DFT results

At the r²SCAN+rVV10 level, the (110) facet of TaOBr3 (tantalum(V) oxybromide) in P42/mnm shows a γ_surf of 0.12 J m-2. At the RPBE level, Co2MnN3 (010) in Imm2 shows an energy of hydrogen adsorption with the revised Perdew–Burke–Ernzerhof (RPBE) functional of -0.24 eV, an adsorption energy of OH calculated with the RPBE functional of 0.61 eV and a ΔE(*H) − ΔE(*OH) (GGA-RPBE) of -0.84 eV.